Compound & Symmetry & Theory & V/N [Å3/atom] \\
\hline
CaLaPd2As2 & P-3m1 & DFT-PBEsol & 21.2 \\